Q: What does PET-OMat-S (machine-learned potential) give for HfNiGe [F-43m, No. 216] (using the HfNiSn cell parameters)?
A: The polycrystalline longitudinal sound velocity is 4.225 km s⁻¹, the polycrystalline transverse sound velocity is 2.603 km s⁻¹ and the Debye characteristic temperature from elastic data is 320.8 K.

Task: estimate the LDA result for FePtPdNi [Pmmm, No. 47] ((010)-plane biaxial strain: +1.5%).
Answer: near-Fermi-level density of states (DOS, window half-width ≈ 0.2 eV) 0.951 states/eV per atom, average v_F 3.062 10⁵ m/s, spin polarization near E_F -57.94 %, highest spin moment of any atom 3.114 μB, E_strain 4.701 meV atom⁻¹ and direction-averaged in-plane stress σ_ip (positive for tension) 3.989 GPa

Task: estimate the r2SCAN+rVV10 result for Mo₄S₂Se₃Te₃ [P3m1, No. 156].
Answer: E_form -0.62 eV/atom

Task: estimate the PET-OMAD-S (machine-learned potential) result for CsTlBr₃ [Pm-3m, No. 221] (+3% strain along the [110] axis, no transverse cell relaxation).
Answer: E_strain 3.262 meV atom⁻¹ and applied uniaxial stress (σ > 0 for tension) 0.902 GPa